DFT results

Task: estimate the ωB97X-D3(BJ) result for gaseous Si(NH2)4⁺ (doublet, cation of: tetraaminosilane).
Answer: shortest Si-N distance (center to ligand) 1.668 Å, longest Si-N distance (center to ligand) 1.756 Å, smallest N-Si-N angle 89 degrees and largest N-Si-N angle 118 degrees

Q: What does PBE0-D3(BJ) give for gaseous Si(NMe2)3(NC4H8) (NC4H8: pyrrolidino)?
A: The shortest Si-N distance (centre to ligand) is 1.714 Å, the longest Si-N distance (centre to ligand) is 1.719 Å, the intrinsic atomic orbital charge on the central Si is 1.49 e and the Bader charge on the central Si is 3.16 e.